Compound, Space group, Method, Density [g/cm³], Energy above competing phases [meV/atom]
iron titanium oxide FeTi2O5, Cmcm, r²SCAN+U, 4.14, 2